Simulation summary

When Pt₇Al₂Sn [I4/mmm] is calculated with DFT-r2SCAN, the platinum 5d density of states at the Fermi energy per eV per platinum atom is 0.33, the aluminum 3p density of states at the Fermi energy per eV per aluminum atom is 0.18, the tin 5s density of states at the Fermi energy per eV per tin atom is 0.067 and the tin 5p density of states at the Fermi energy per eV per tin atom is 0.25.